hexagonal lead zinc sulfide PbZnS₂ [No. 187] was studied in LDA, where its theoretical band gap equals 0.85 eV.